[r2SCAN+rVV10] freestanding ZrO2 membrane with (110) faces and 8 cation layers, derived from the polar oIII polymorph (Pca2_1), polar c axis, coverage of 3 H2O per 37 Å² on each face (remark: not checked against measurements; sensitive to the arrangement of H): magnitude of the vacuum-level step across the film = 0.01 eV, change in ionization potential relative to the bare film (from the bulk VBM, averaged over both surfaces) = -0.24 eV
[HSE06 on r2SCAN+rVV10 geometries] free-standing (110) slab of tetragonal (P42/nmc) HfO2 with 4 cation layers, Miller indices referred to a 3.6 × 3.6 × 5.2 Å cell, 2 H2O adsorbed per 26 Å² surface cell on each side (remark: not checked against measurements; sensitive to the arrangement of H): magnitude of the vacuum-level step across the film = 0.00 eV
[LDA on r2SCAN+rVV10 geometries] free-standing slab model of the anatase (I41/amd) TiO2 (101) surface containing 4 cation layers, 2×1 slab model with a 39 Å² cross section, 5 H2O added to each of its two faces (remark: not checked against measurements; some molecules are loosely bound and turn easily; sensitive to the arrangement of H): magnitude of the vacuum-level step across the film = 0.02 eV
[r2SCAN+rVV10] free-standing (001) slab of tetragonal (P42/nmc) Hf0.5Zr0.5O2 with 2 cation layers, Miller indices referred to a 3.6 × 3.6 × 5.2 Å cell, alternating Hf and Zr planes, 2 H2O adsorbed per 26 Å² cell on each surface (remark: not checked against measurements; the film left that phase as it relaxed, and what it became depends on the search; sensitive to the arrangement of H): magnitude of the vacuum-level step across the film = 0.01 eV
[PBEsol on r2SCAN+rVV10 geometries] C2/m β-Ga2O3 as a free-standing (100) film of 6 cation layers, Miller indices referred to a 12.2 × 3.0 × 5.8 Å cell, 2×1 surface cell, 4 H2O adsorbed per 35 Å² cell on each surface (remark: not checked against measurements; some molecules are loosely bound and turn easily; sensitive to the arrangement of H): magnitude of the vacuum-level step across the film = 0.01 eV
[PBEsol on r2SCAN+rVV10 geometries] free-standing (01-11) film of 6 cation layers cut from hexagonal (P-3m1) La2O3, Miller indices referred to a 3.9 × 3.9 × 6.1 Å cell, 2×1 surface cell, 1 NH3 adsorbed per 55 Å² cell on each surface (remark: not checked against measurements; sensitive to the arrangement of H): magnitude of the vacuum-level step across the film = 0.00 eV
[PBEsol on r2SCAN+rVV10 geometries] freestanding (100)-oriented rutile SnO2 (P42/mnm) film 6 cation layers thick, (2×1) cell, NH-for-O substitution at a coverage of 2 per 30 Å² on each side (remark: not checked against measurements; sensitive to the arrangement of H): magnitude of the vacuum-level step across the film = 1.00 eV